Co2AgSn4 intermetallic (R-3m), (10-11) facet, 7.1 Å thin film by r2SCAN meta-GGA → computed band gap 0.00 eV